Calculated properties

crystal	symmetry	case	functional	remark	result
rhombohedral Ge3Si4C3	R3m, No. 160	with the lattice vectors of Sn3Si4C3	GGA-PBEsol	doubtful	N(E) within ~0.2 eV of E_F 0.149 states/eV per atom
monoclinic AuSb	P21/m, No. 11	-	optPBE-vdW	-	N(E) within ~0.2 eV of E_F 0.479 states/eV per atom; mean Fermi velocity ⟨v_F⟩ 10.12 10⁵ m/s
orthorhombic Pb3CGe2	Imm2, No. 44	under 6 GPa pressure	optB88-vdW	-	N(E) within ~0.2 eV of E_F 0.151 states/eV per atom
CrCo2Ge	Fm-3m	-1.5% biaxial strain in the (110) plane	MVS	-	N(E) within ~0.2 eV of E_F 0.627 states/eV per atom; mean Fermi velocity ⟨v_F⟩ 1.841 10⁵ m/s; spin polarisation near the Fermi level 75.78 %; maximum site-projected spin moment 2.343 μB